| crystal | symmetry | case | theory | remark | result | expt. |
|---|---|---|---|---|---|---|
| NaCl-type CsI | - | (001) facet, thickness t = 11.5 Å | HSE06@PBE | - | VBM depth below vacuum 6.12 eV | CsI (Pm-3m): ionisation energy = 6.4 eV (photoemission threshold) |
| tetradymite-type Sb2SeTe2 | R-3m | Te-site As, 1/14 substitution | PBE+D3(BJ) | - | length of lattice vector a 4.157 Å; c 29.30 Å; average nearest-neighbor distance at the 3-coordinate dopant site 2.750 Å; atomic volume change ΔΩ/Ω_0 -1.344 % | - |
| rhombohedral YbBaPBr | R3m | (11-20) facet, thickness t = 8.9 Å | HSEsol | 4f levels left out | calculated bandgap energy 1.83 eV | - |
| Al4Sb2AsBi | I-42m | - | PW91 | doubtful: it includes the strain energy of another functional's geometry | excess enthalpy over a mechanical mixture of P-4m2 Al4Sb3Bi and P-4m2 Al4As3Bi 10.01 meV atom⁻¹ | - |
| orthorhombic Sn6SiGeO16 | Pmmm | - | DFT-LDA | - | volume 11.0 Å³/atom | - |
| orthorhombic SnCuNi2 | Ama2 | - | GGA-PBE | - | near-Fermi-level density of states (DOS, window half-width ≈ 0.2 eV) 0.590 states/eV per atom | - |
| Ni2Si | Pnma | - | PET-OMat-S (machine-learned potential) | - | heat of formation -0.55 eV per atom | formation enthalpy = -33.6 kcal/mol (δ, orthorhombic) |
| orthorhombic ZrGe | Pnma | (100) facet, thickness t = 10.6 Å | GGA-PBE | - | surface energy 2.00 J/m2 | - |
| tetragonal Ta2ZrC3 | I4/mmm | - | GGA-PBEsol | - | length of lattice vector a 3.190 Å; c 13.52 Å; crystal density 11.81 g/cc; average nearest-neighbor distance ⟨d_NN⟩ 2.229 Å; shortest interatomic distance 2.217 Å | - |
| trigonal MoTaSe3Te | P3m1 | Mo-site Sc, 1/4 substitution | r²SCAN | doubtful: it includes the strain energy of another functional's geometry | energy of substitution -0.58 eV | - |
| trigonal Ge2SbAuTe5 | P3m1 | (11-20) facet, thickness t = 4.2 Å | GGA-PBEsol | - | E_vac − E_CBM 3.92 eV | - |
| hexagonal WTaN2 | P-6m2 | (11-20) facet, thickness t = 4.3 Å | GGA-PBEsol | - | near-Fermi-level density of states (DOS, window half-width ≈ 0.2 eV) 0.908 states/eV per atom | - |
| orthorhombic Si3Ge | Imm2 | neutral native Ge interstitial, 32-site supercell | r²SCAN | - | maximum change in position of a host atom 0.145 Å | - |
| rhombohedral PtNi | R-3m | (11-20) facet, thickness t = 5.4 Å | DFT-LDA | - | near-Fermi-level density of states (DOS, window half-width ≈ 0.2 eV) 1.889 states/eV per atom; spin polarization ratio near the Fermi energy -67.36 %; largest local magnetic moment (spin contribution) 0.908 Bohr magnetons | - |
| rhombohedral Mg2GeSiO6 | R3 | neutral antisite Si on the Mg sublattice (site 2 of 2), 40-site supercell | PBEsol0 | doubtful | calculated maximum gap around the Fermi energy 3.787 eV | - |
| Ta2O5 | Pmmn | F substituting for O (site 2 of 3), 10% F | GGA-PBE | doubtful | net spin magnetisation per cell 0.096 Bohr magnetons; largest local magnetic moment (spin contribution) 0.025 Bohr magnetons | - |
| monoclinic MoWTe4 | P2_1/m | - | PBE+D3(BJ) | - | bulk elastic modulus 54 GPa | - |
| orthorhombic PdGe | - | Ge-site Si, Si doping level: 12.5% | r²SCAN | - | length of lattice vector a 5.747 Å; cell length b 3.547 Å; c 6.269 Å; average nearest-neighbor distance at the 8-coordinate dopant site 2.614 Å; atomic volume change ΔΩ/Ω_0 -1.019 % | - |
| rhombohedral MgCdO2 | R-3m | (10-10) facet, thickness t = 3.6 Å | GGA-PBEsol | - | calculated direct gap E_g,dir 0.471 eV | - |
| Y2Sc2AlIn3N8 | P2 | - | HSE | - | calculated bandgap energy 2.15 eV | - |
| trigonal AlGaSb2 | P3m1 | Ga-site Si (site 1 of 3), Si doping level: 11.1% | DFT-LDA | - | length of lattice vector a 4.311 Å; c 21.13 Å; average nearest-neighbor distance at the 4-coordinate dopant site 2.627 Å; atomic volume change ΔΩ/Ω_0 0.220 % | - |
| Ta3CN2 | Ama2 | (010) surface, 9.1 Å film | GGA-PBEsol | - | work function Φ 4.44 eV | - |
| HfZrO4 | Pmn21 | neutral Hf-on-Zr antisite, 24-atom cell, from the pure elements | DFT-LDA | doubtful: it includes the strain energy of another functional's geometry | defect formation enthalpy ΔH_f -0.30 eV | - |
| tetragonal Bi2O2Te | I4/mmm | O-site P, P doping level: 25% | GGA-PBE | doubtful | near-Fermi-level density of states (DOS, window half-width ≈ 0.4 eV) 0.394 states/eV per atom | - |